First-principles data

Within PBE+D3(BJ), Be2SbI [P3m1] (remark: doubtful; without LO-TO splitting) is found to have a highest-frequency Γ mode without LO–TO splitting of 581 cm-1.
Within DFT (r2SCAN), ReO3-type aluminium fluoride is found to have an electron effective mass of 0.57 mₑ.
Within DFT (PBEsol), marcasite-type iron diselenide [No. 58] (+3% uniaxial strain along [001]) (remark: doubtful) is found to have a strain energy per atom of 9.442 meV per atom and a σ_uniaxial (tensile > 0) of 6.325 GPa.
Within DFT (PBEsol), CV2 [No. 164] (+1.5% biaxial strain in the (0001) plane) is found to have a lowest zone-center optical phonon frequency (negative if imaginary) of 218.6 cm-1.
Within GFN1-xTB (tight binding), MoZrS5 [No. 6] (at 6 GPa) is found to have an average volume per atom of 21 Å^3/atom.
Ga6P5As [No. 21] was studied in PET-OMat-S (machine-learned potential), where its bulk modulus B_0 equals 73 GPa.
BeBrCl [No. 55] (-3% uniaxial strain along [001]) was studied in r2SCAN+rVV10, where its electron effective mass equals 0.55 mₑ.
An isolated sheet of HfSe2 (hafnium diselenide) (-1% biaxial strain in its plane) was studied in BLYP, where its EA equals 5.2 eV.
ZrTiBa2O6 [No. 123] was studied in r2SCAN+rVV10 (remark: doubtful: it includes the strain energy of another functional's geometry), where its formation energy equals -3.6 eV atom⁻¹.
Within MEAM (force field), AlN [F-43m] (+2% uniaxial strain along [001]) is found to have a strain energy per atom of 1.473 meV per atom and a σ_uniaxial (tensile > 0) of 2.361 GPa.
Within DFT (PBE), CuCo2Ru [No. 8] (-3% biaxial strain in the (100) plane) (remark: doubtful) is found to have a DOS near E_F (about ±0.2 eV) of 1.049 states/eV per atom and an avg. in-plane stress (+ = tension) of -16.20 GPa.
Within optB88-vdW, CuNi3Al4 [P4/mmm] is found to have a DOS near E_F (about ±0.2 eV) of 0.314 states/eV per atom.
Within DFT (PBE), MnFe2Co8Ni [Cmm2] (-2.4% biaxial strain in the (001) plane) is found to have a first-shell Mn bond distance (max.) of 2.578 angstrom and a lattice strain perpendicular to the (001) planes of 2.835 %.
InAl2Ga3N3P3 [No. 157] (+3% biaxial strain in the (11-20) plane, other dimensions held) was studied in DFT (PBEsol), where its strain energy per atom equals 21.16 meV per atom and its avg. in-plane stress (+ = tension) equals 6.931 GPa.
Within DFT (PBE), Zr2HfBa3O9 [No. 123] (at 3 GPa) (remark: doubtful) is found to have a directional harmonic mean hole mass ⟨1/m_h*⟩⁻¹ of 1.187 mₑ.
Pd2Pt2Fe3Mn [No. 47] was studied in DFT (PBEsol), where its DOS near E_F (about ±0.2 eV) equals 1.132 states/eV per atom, its spin polarisation in the vicinity of the Fermi level equals -39.25 % and its highest spin moment of any atom equals 3.122 μB.
Within DFT (PBEsol), AgCu2Zr [No. 225] is found to have an average volume per atom of 15 Å^3/atom.
ReTi3S8 [No. 187] (on the lattice of Mo3ReS8) was studied in WC (remark: doubtful), where its DOS near E_F (about ±0.4 eV) equals 0.440 states/eV per atom.
ZrTaC2 [No. 166] was studied in rev-vdW-DF2, where its DOS near E_F (about ±0.2 eV) equals 0.255 states/eV per atom.
Within DFT-LDA, an isolated sheet of Sn2S3Se (+6% uniaxial strain along a shortest lattice vector, other dimensions held) is found to have a strain energy per atom of 28.75 meV per atom and a uniaxial stress (tension positive) of 3.653 N/m.
MoSnTe4 [No. 10] was studied in rev-vdW-DF2, where its formation energy equals -0.1 eV atom⁻¹.
Within DFT (PBE), KLaTi2O6 [Amm2] (+3.38% shear strain between [100] and [001]) is found to have an average distance from each atom to its closest neighbor of 2.051 angstrom, a minimum first-shell coordination distance d_min of K of 2.749 angstrom and a first-shell K bond distance (max.) of 3.021 angstrom.
WMoN2 [P63/mmc] was studied in DFT (r2SCAN), where its calculated band gap equals 0.0 eV.
CdLi3 [No. 225] (-0.75% uniaxial strain along [111]) was studied in DFT (PBEsol), where its a-axis lattice constant equals 6.556 angstrom, its calculated density equals 3.140 g/cm3, its average distance from each atom to its closest neighbor equals 2.820 angstrom, its minimum first-shell coordination distance d_min of Li equals 2.819 angstrom, its first-shell Li bond distance (max.) equals 2.846 angstrom and its avg. transverse strain ε_T equals 0.171 %.